{"compound": "an O vacancy with added N near the interface of orthorhombic Hf0.5Zr0.5O2(100) on amorphous SiO2", "system": "0.3 Å into the orthorhombic Hf0.5Zr0.5O2 from interface 1", "method": "HISS", "remark": "one site in one model; the passivant doesn't stay bonded at the defect; includes a wider rearrangement of the stack; its depth differs with its charge; not checked against measurements", "binding energy (positive if bound) relative to a free N atom (Fermi level at the VBM of orthorhombic Hf0.5Zr0.5O2) [eV]": 9.02}
{"compound": "Mo₃Al", "space_group": "Pm3̄n, cubic", "system": "vacancy-mediated Mg diffusion, substituting for Mo, as a complex with a vacant Mo site", "method": "RPBE on r2SCAN geometries", "remark": "the same calculation in r2SCAN missed its lab check; an upper bound", "extrinsic diffusion activation energy (fixed vacancy concentration) [eV]": 2.57}
{"compound": "bare CoSi2(111), ending in a Si-Co-Si trilayer", "system": "F atom (bonded to Ta, and to Si of the surface; one of 2 alike) of intact adsorbed TaF5, coverage 0.91 per nm²", "method": "r2SCAN on r2SCAN+rVV10 geometries", "remark": "partly dissociated, with a bond stretched by over 18%", "F Bader charge (ground state) [e]": -0.86, "net Bader charge of the core-ionized fluorine atom, core-hole charge included [e]": -0.11, "number of electrons gained by the adsorbate on core-hole formation from Bader analysis, which overestimates the charge transfer": 0.41}
{"compound": "pristine Co(0001)", "system": "surface Co atom (bonded to 9 Co, and to Mo of the adsorbate; 0.1 Å below the adsorbate-free surface's top heavy atom) beside the adsorbed product of the step MoO2Cl2 → MoO2Cl* + Cl*, surface coverage 1.19 nm⁻²", "method": "r2SCAN ΔSCF on r2SCAN+rVV10 geometries", "remark": "its lab check passed, but had no case like this; its calibration, in a metal, may not carry over; the product may have lower forms; about the mean of a spin-split line", "E_B(Co 2p3/2) (E_F = 0, calibrated to one experimental line) [eV]": 778.58}
{"compound": "copper", "space_group": "Fm3̄m, cubic", "system": "Ir randomly substituted for Cu, 12.0 defects per 100 lattice sites", "method": "PBEsol", "density of states at the Fermi level [states/(eV atom)]": 0.42}
{"compound": "single Fe impurity in OSG (SiCOH) with a CH3/Si ratio of 1", "system": "for q = +1, averaged over cells with only the lowest-energy site of each counted", "method": "r2SCAN", "remark": "the glass is a bond-switching model", "net Bader charge of Fe [e]": 0.86, "M_tot [μB]": 3}
{"compound": "a-GaZnO (Ga:Zn = 2:1)", "system": "Ga atom (neighbours O at 1.87, 1.90, 1.92, 1.95 and 2.09 Å; nearest metal Ga at 2.94 Å; 2.3 Å from the defect) at interstitial H (charge +1; as a hydroxyl; nearest metals Ga at 2.3 Å, Zn at 2.5 Å, Zn at 2.5 Å, Ga at 2.9 Å and Ga at 3.1 Å)", "method": "LAK ΔSCF on r2SCAN geometries", "remark": "not checked against measurements; a learned potential made the glass; without the cell's charged background, about 0.2 eV higher per unit of positive charge", "ΔE_B(Ga 2p) with respect to the pristine-film Ga average [eV]": 0.21}
{"compound": "IrCp(CO)2 adsorbed on Ir(111) precovered with 5.6 NH per nm²", "system": "cell cross-section 1.61 nm^2", "method": "optB88-vdW//rev-vdW-DF2", "remark": "the same calculation in rev-vdW-DF2 missed its lab check on clean surfaces; the layer rearranges into a lower form than its reference; the layer has a lower arrangement that the search missed; the search may have missed a lower arrangement of the layer", "adsorption energy (negative values indicate binding) [eV]": -2.42}
{"compound": "wurtzite aluminum nitride", "space_group": "P6₃mc, hexagonal", "system": "B replacing Al neighboring H in an interstitial position (B(Al)–Hᵢ), M_tot = 0 μ_B at q = +1, M_tot = 1 μ_B at q = 0", "method": "r2SCAN", "remark": "one charge is never the lowest (negative U); such values missed their lab check", "E_rel (q = +1, from the q = 0 geometry) [eV]": 1.23, "Huang–Rhys S of the final charge state +1 after a vertical transition at the geometry of charge state 0": 15, "accepting-mode phonon energy ħΩ for charge state +1, along the +1/0 configuration coordinate [meV]": 79, "E_rel (q = 0, from the q = +1 geometry) [eV]": 0.80, "Huang–Rhys S of the final charge state 0 after a vertical transition at the geometry of charge state +1": 11, "accepting-mode phonon energy ħΩ for charge state 0, along the +1/0 configuration coordinate [meV]": 69}
{"compound": "gaseous MoBr2(CO)2", "system": "name: dibromodicarbonylmolybdenum", "method": "binary-encounter-Bethe (BEB) theory on G0W0 levels//ωB97X-D3(BJ)", "remark": "not checked against measurements", "maximum total ionisation cross section by electron impact [Å²]": 19.7, "electron energy at which the ionization cross section peaks [eV]": 71}
{"compound": "a-InZnO (In:Zn = 5:1)", "system": "O atom (bonded to 3 In and 1 Zn; 2.88 Å from the defect) at an O vacancy holding one H (charge +1; as H on metal; the missing O was bonded to 1 In and 2 Zn; nearest metals Zn at 1.8 Å, Zn at 1.9 Å, In at 2.0 Å, In at 3.2 Å and In at 3.7 Å)", "method": "r2SCAN", "remark": "such values missed their lab check; a learned potential made the glass", "¹⁷O QCC (C_Q) [MHz]": -1.87, "asymmetry parameter of the nuclear quadrupole interaction": 0.89}
{"compound": "pristine W(110)", "system": "Co atom (in C11H10Co2O5; bonded to 4 C and Co, and to 2 W of the surface) of the adsorbed product of the step CCTBA → CO* + C11H10Co2O5* (CCTBA dissociates at its Co-C bond), surface coverage 0.88 nm⁻²", "method": "RPBE ΔSCF on r2SCAN+rVV10 geometries", "remark": "not checked against measurements; the product may have lower forms; less sure for a transition metal in a compound", "core-level Co 2p3/2 binding-energy shift (relative to Co bonded to 5 C and Co in gaseous CCTBA, after adding the adsorbate-free surface's work function) [eV]": -3.12}
{"compound": "otherwise hydrogen-terminated Si(111) surface", "system": "band of the antisymmetric Si-H stretch of SiH2 bonded to two Si (one mode per cell) at the reacting site after the step Si2H6(g) → Si2H5* + H* (at two neighbouring top atoms (bare Si and bare Si)), supercell cross-section 1.2 nm²", "method": "PBEsol", "remark": "the product may have lower forms", "harmonic frequency [1/cm]": 2120}
{"compound": "bare wurtzite ZnO(10-10)", "system": "ordered monolayer of the carboxylic acid C12H22O2 (R-COOH → RCOO* + H*, R = undec-10-enyl, H* on a surface anion), 3.98 molecules per nm², 2 per cell", "method": "rev-vdW-DF2", "number of tail bonds in the gauche conformation [per cell]": 0, "average number of bonds to the surface [per molecule]": 1.5, "average O–Zn bond length (molecule–surface) [Å]": 1.98}
{"compound": "o-HfO₂ (Pca2₁, polar) with 1.56% of O sites vacant and uncompensated", "system": "biaxially strained (0%) (001) film, Hf₃₂O₆₃ cell, single-domain reversal with O anions crossing the cation planes, through the Pbcm structure", "method": "r2SCAN", "remark": "not checked against measurements", "ferroelectric switching barrier [meV per formula unit]": 176.1, "reaction energy of polarization switching, E_final − E_initial, without dopant rearrangement [meV per formula unit]": 0.0, "½ΔP on switching, c-axis component [μC/cm2]": 68.8}
{"compound": "polar orthorhombic (Pca21) HfO2 with Sr on 3.12% of the cation sites, compensating vacancies on 1.56% of the O sites and uncompensated vacancies on 3.12% of the O sites", "system": "stress-free, one quasi-random Hf31SrO61 cell, single domain, axis 1 the long one and 3 along the polarization as counted from fluorite", "method": "HSE06", "remark": "not checked against measurements", "C11 [GPa]": 346, "C22 [GPa]": 383, "C33 [GPa]": 379, "C23 [GPa]": 125, "C13 [GPa]": 102, "C12 [GPa]": 134}
{"compound": "the reaction AlH2(CH2CHCH2)* → AlH2* + CH2CHCH2* on Al-terminated Ni2Al3(10-11)", "method": "harmonic transition-state theory on RPBE//rev-vdW-DF2", "remark": "the barrier may be too low, as DFT didn't follow the whole path", "log10 of the forward rate constant in s⁻¹ at 200 °C": 9.4, "log10 of the forward rate constant in s⁻¹ at 300 °C": 10.1, "log10 of the forward rate constant in s⁻¹ at 400 °C": 10.6, "log10 k_b (s⁻¹ per site, unit coverages) at 300 °C": 6.0, "log10 γ at 300 °C, γ = reaction probability per gas-surface collision": 0.0}
{"compound": "sixfold-coordinated site on ScF₃(100)", "system": "reaction Sc* + 3 F* + pyridine(g) → Sc vacancy + ScF3(py)(g) (py = pyridine) at a top Sc atom (originally bonded to 6 F), 1.62 nm^2 surface supercell", "method": "ωB97M-V//r2SCAN+rVV10", "remark": "not checked against measurements; includes a rearrangement of the surface; the vacancy's form may be peculiar to r2SCAN+rVV10", "overall reaction energy per atom removed [eV]": 3.00}
{"compound": "gas-phase proton-transfer reaction Rh(CH₃O)₂F₄ + CH₃OH → Rh(CH₃O)₃F₃ + HF", "method": "PBE0-D3(BJ)//ωB97X-D3(BJ)", "remark": "the same calculation in ωB97M-V missed its lab check on transition metals' reaction enthalpies", "H(products) − H(reactants) at 298 K [kJ/mol]": -55.2}
{"compound": "MoO₂Cl₂ on an amorphous Ta₂O₅ film surface with [OH] = 4.7 nm⁻²", "system": "intact molecule, surface coverage 0.79 nm^-2", "method": "ωB97M-V//r2SCAN+rVV10", "remark": "not checked against measurements; distant slab atoms move, so it may depend on the cell's size; one small patch, and a learned potential made the glass; the surface is metastable, as it has a lower form", "E_ads (negative for stable adsorption) [eV]": -1.57}
{"compound": "ZrSiO4", "space_group": "I41/amd", "system": "P on Si's site next to a vacancy of O, charge 0, spin 1/2, about Cs symmetry, nucleus: Zr with 7 O at 2.12 to 2.28 Å, 3.67 Å from the atom with the most spin", "method": "DD-PBE0 on HSE06 geometries", "remark": "hardly checked against measurements for such a metal; much of the isotropic part may be the PAW potential's error; the isotropic part is numerically unsure by about 3 MHz; the orbital term is left out, and may be large; the isotropic part lacks core polarization", "a_iso(⁹¹Zr) [MHz]": 7.62}
{"compound": "monoclinic (P21/c) Hf0.25Zr0.75O2 with Sr on 6.25% of the cation sites and compensating vacancies on 3.12% of the O sites", "system": "stress-free, one quasi-random Zr23Hf7Sr2O62 cell", "method": "LDA", "remark": "not checked against measurements", "shortest cell edge in the pseudocubic setting [Å]": 5.081, "intermediate pseudo-cubic cell parameter [Å]": 5.207, "maximum pseudocubic lattice parameter [Å]": 5.245}
{"compound": "conversion of adsorbed AlH₃ and adsorbed NiCl₂ into adsorbed AlH₃Cl and adsorbed NiCl on Al-terminated NiAl(100)", "method": "r2SCAN+rVV10//rev-vdW-DF2", "remark": "this method puts whole depositions too far uphill", "reaction energy for separately adsorbed reactants and products [eV]": 0.08}
{"compound": "(Mg, Ge)-codoped GaN in the rocksalt structure (12.5% and 12.5% of cation sites, respectively)", "system": "fully relaxed, single Ga₃₆Mg₆Ge₆N₄₈ SQS", "method": "r2SCAN+rVV10", "remark": "this method missed its lab check", "ΔE vs. wurtzite (B4) [meV per formula unit]": 701.6}